Ir6LiAl5 in Cmmm (+0.5% uniaxial strain along [001]) was studied in PBEsol, where its volume equals 13.1 Å³/atom.